{"compound": "amorphous Ga0.7Sc0.3O1.5 on GaN", "method": "dielectric-dependent PBE0", "remark": "a learned potential made the glass", "calculated gate dielectric bandgap [eV]": 5.14}
{"compound": "amorphous Ta0.9Al0.1O2.4 on 4H-SiC", "method": "dielectric-dependent PBE0", "remark": "a learned potential made the glass", "calculated gate dielectric bandgap [eV]": 5.75}
{"compound": "amorphous YO0.91N0.39 on top of GaN", "method": "dielectric-dependent PBE0", "remark": "a learned potential made the glass", "calculated gate dielectric bandgap [eV]": 3.44}
{"compound": "amorphous Si0.8Sc0.2O1.9 on top of 4H-SiC", "method": "dielectric-dependent PBE0", "remark": "a learned potential made the glass", "calculated gate dielectric bandgap [eV]": 9.05}
{"compound": "amorphous Ba0.6Zr0.4O1.4 on top of GaN", "method": "dielectric-dependent PBE0", "remark": "a learned potential made the glass", "calculated gate dielectric bandgap [eV]": 5.17}
{"compound": "amorphous Y1O1.09N0.27 on 4H-SiC", "method": "dielectric-dependent PBE0", "remark": "a learned potential made the glass", "calculated gate dielectric bandgap [eV]": 3.80}
{"compound": "amorphous Hf0.7Mg0.3O1.7 on top of GaN", "method": "dielectric-dependent PBE0", "remark": "a learned potential made the glass", "calculated gate dielectric bandgap [eV]": 6.09}
{"compound": "amorphous B0.7Si0.3O1.65 on top of 4H-SiC", "method": "dielectric-dependent PBE0", "remark": "a learned potential made the glass", "calculated gate dielectric bandgap [eV]": 10.2}
{"compound": "amorphous Be0.5Zr0.5O0.91N0.39 on top of 4H-SiC", "method": "dielectric-dependent PBE0", "remark": "a learned potential made the glass", "calculated gate dielectric bandgap [eV]": 4.27}
{"compound": "amorphous Sr0.6Y0.4O1.2 on top of GaN", "method": "dielectric-dependent PBE0", "remark": "a learned potential made the glass", "calculated gate dielectric bandgap [eV]": 4.92}
{"compound": "amorphous Al2Ba2O5 on top of GaN", "method": "dielectric-dependent PBE0", "remark": "a learned potential made the glass", "calculated gate dielectric bandgap [eV]": 5.55}
{"compound": "amorphous P0.7Mg0.3O2.05 on top of GaN", "method": "dielectric-dependent PBE0", "remark": "a learned potential made the glass", "calculated gate dielectric bandgap [eV]": 9.38}
{"compound": "amorphous BeSiO3 on top of GaN", "method": "dielectric-dependent PBE0", "remark": "a learned potential made the glass", "calculated gate dielectric bandgap [eV]": 8.98}
{"compound": "amorphous GeO1.45N0.36 on top of GaN", "method": "dielectric-dependent PBE0", "remark": "a learned potential made the glass", "calculated gate dielectric bandgap [eV]": 4.93}
{"compound": "amorphous Tm0.7Ta0.3O1.8 on top of GaN", "method": "dielectric-dependent PBE0", "remark": "a learned potential made the glass; 4f levels left out", "calculated gate dielectric bandgap [eV]": 5.91}
{"compound": "amorphous Zr0.9Sn0.1O2 on GaN", "method": "dielectric-dependent PBE0", "remark": "a learned potential made the glass", "calculated gate dielectric bandgap [eV]": 5.15}